{"compound": "lanthanum tantalum nitride (LaTa2N4)", "space_group": "Cmcm", "system": "neutral missing Ta atom, 42-atom supercell", "method": "hybrid DFT (HSE06)", "density of electronic states g(E) within roughly 0.4 eV on either side of the Fermi level [states/eV per atom]": 0.035}
{"compound": "MoPd5", "space_group": "Cmmm", "system": "(010) surface, 5.8 Å film", "method": "MEAM (force field)", "surface energy per unit area [J/m²]": 1.6}
{"compound": "CsRbCdSnTe4", "space_group": "I222", "method": "hybrid DFT (HSE06)", "ρ [g/cm³]": 5.049, "average nearest-neighbor distance ⟨dNN⟩ [Å]": 3.036, "average distance d_avg from Rb to the 10 nearest atoms [Å]": 3.882, "average distance d_avg from Cs to the 10 nearest atoms [Å]": 3.882}
{"compound": "KNa2PO3S", "space_group": "Cm", "system": "neutral missing P atom, 32-atom supercell", "method": "DFT (r2SCAN)", "total magnetization of the cell [μB]": 1, "highest spin moment of any atom [μB]": 0.030}
{"compound": "AlB2-type tantalum diboride", "space_group": "P6/mmm", "system": "Ti incorporated on the Ta sublattice, 1/8 substitution", "method": "hybrid DFT (HSE06)", "remark": "doubtful: it includes the strain energy of another functional's geometry", "ΔE_sub [eV]": -1.6}
{"compound": "Cu2CoCrO4", "space_group": "C2/m", "system": "V substituting for Cr, 1 in 4", "method": "DFT (PBEsol)", "ΔE_sub [eV]": -0.6}
{"compound": "Ta2Pd intermetallic", "space_group": "Fmmm", "method": "hybrid DFT (HSE06)", "remark": "doubtful: it includes the strain energy of another functional's geometry", "ΔHf [eV per atom]": -0.3}
{"compound": "gold indium antimonide (Au4In2Sb)", "space_group": "R-3m", "system": "(10-11) face, 9.3 Å thin film", "method": "OFR2", "remark": "doubtful: the cells may differ in a second way, such as a distortion that only some of them made, so their differences needn't come from the stated change", "density of electronic states g(E) within roughly 0.2 eV on either side of the Fermi level [states/eV per atom]": 0.386}
{"compound": "La2Pd2SiAs", "space_group": "P-6m2", "system": "(11-20) surface, 8.6 Å film", "method": "DFT (PBEsol)", "surface energy per unit area [J/m²]": 1.4}
{"compound": "scandium cobalt antimonide (ScCo4Sb2)", "space_group": "P42/mnm", "system": "(100) face, 7.3 Å thin film", "method": "DFT-LDA", "density of electronic states g(E) within roughly 0.2 eV on either side of the Fermi level [states/eV per atom]": 1.432, "DOS spin polarization near EF [%]": -56.21, "highest spin moment of any atom [μB]": 1.650}
{"compound": "NbWGe2Si2", "space_group": "C2/m", "system": "(100) face, 8.1 Å thin film", "method": "DFT (r2SCAN)", "workfunction [eV]": 4.3}
{"compound": "magnesium cadmium lanthanum germanide (Mg5CdLa8Ge2)", "space_group": "I4/mmm", "method": "DFT (PBEsol)", "theoretical energy gap [eV]": 0.0}